Computed values

| compound | space group | case | theory | remark | result |
|---|---|---|---|---|---|
| V5S2Se2 | I4/m | random alloy | r2SCAN meta-GGA | The cell didn't keep the structure that is given, since the atoms of one kind of site moved 0.16 Å together, so its values are those of a distorted form | formation energy per atom -0.96 eV/atom |
| Sc3O (10-10) surface | P63/mcm | outermost layer ScO, subsurface Sc and, on the other side, outermost layer Sc, subsurface Sc | r2SCAN meta-GGA | - | averaged surface energy E_surf 1.38 J m-2; mean tensile surface stress averaged over in-plane directions 1.4 N/m |
| zinc blende ZnSe | - | As substituting for Se, in the growth that favours it most | r²SCAN with HSE06 band edges | further charges may be stable | E_f(q = +1, E_F = E_VBM) 1.36 eV; E_f(q = 0, E_F = E_VBM) 0.98 eV; E_f(q = -1, E_F = E_VBM) 1.73 eV |
| cubic GaSb | - | H at an interstitial site | r2SCAN meta-GGA | the host may rearrange around H_i(-1) | trap level E_t − E_v (+/-) 0.30 eV |
| Cs2PtCl4 (110) surface | P4/mmm | outermost layer half a plane of Cs, subsurface Cl | r²SCAN+rVV10 | - | surface energy per unit area 0.29 J m-2 |
| wurtzite GaN | P63mc | In–Si defect pair (In_{Ga}–Si_{Ga}) | HSE06 hybrid DFT | - | magnetic moment (q = +1) 0 μ_B |
| ordered Zr0.75Ti0.25O2 | I-42m | interstitial Ti | r²SCAN with HSE06 band edges | further charges may be stable | number of singly occupied orbitals in the +5 charge state 1; number of singly occupied orbitals in the +4 charge state 0.00; number of singly occupied orbitals in the +3 charge state 1; number of singly occupied orbitals in the +2 charge state 0.00; number of singly occupied orbitals in the +1 charge state 1; number of singly occupied orbitals in the 0 charge state 0.00 |
| low quartz (SiO2) | - | B–Mg defect pair (B_{Si}–Mg_{Si}) | HSE06 hybrid DFT | - | binding energy (Fermi energy at mid-gap, energy released on pairing) -0.55 eV |
| MgSe (10-14) surface | R3m | outermost layer Se, subsurface Mg, from the bulk band edges | r²SCAN+rVV10 | - | CBM depth below vacuum 2.92 eV |
| Na2Cu2Si4O11 (010) surface | P-1 | outermost layer Na, subsurface O and Si | r2SCAN meta-GGA | - | energy separation of unfilled surface states below the conduction-band bottom 0.63 eV; direction-averaged surface stress (tensile positive) 0.7 N/m |
| LaAu2 | P6/mmm | (10-11) surface, ending in Au over La | r2SCAN meta-GGA | - | surface energy per unit area 0.82 J m-2 |
| ordered Hf0.875Zr0.125O2 (001) surface | I-4m2 | outermost layer 4 O, subsurface Hf3Zr, from the bulk band edges | HSE06 hybrid DFT | - | CBM depth below vacuum 2.81 eV |
| ordered Mg0.75Zn0.25S | P-43m | vacancy on the Mg sublattice | r²SCAN with HSE06 band edges | further charges may be stable | trap level E_t − E_v (3+/2+) 0.12 eV; trap depth E_c − E_t (3+/2+) 3.98 eV; trap level E_t − E_v (2+/0) 1.09 eV; trap depth E_c − E_t (2+/0) 3.01 eV; trap level E_t − E_v (-/2-) 2.27 eV; trap depth E_c − E_t (-/2-) 1.83 eV |
| PdP2 | C2/c | Se on P's site, in the growth that favours it most | r²SCAN with HSE06 band edges | further charges may be stable | E_f(q = +1, E_F = E_VBM) 0.04 eV; E_f(q = 0, E_F = E_VBM) 1.04 eV; E_f(q = -1, E_F = E_VBM) 2.37 eV |
| TiCrAs2 | P-3m1 | (10-10) surface, ending in As over Cr | r2SCAN meta-GGA | - | direction-averaged surface stress (tensile positive) 0.4 N/m |
| BaAu2O4 | I41/a | vacancy on the O sublattice, in equilibrium with the phases into which the crystal would decompose | r²SCAN with HSE06 band edges | - | E_f(q = 0, E_F = E_VBM) 1.36 eV; E_f(q = -1, E_F = E_VBM) 3.60 eV; E_f(q = -2, E_F = E_VBM) 6.45 eV |